Calculated properties

In-Al compound InAl2 (C2/m) by DFT (PBEsol) -> average Al-site bond length (13 nearest neighbors) 3.072 Å